{"formula": "L12 Au3Ni", "xc": "HSE06 hybrid DFT", "theoretical band gap [eV]": 0.00}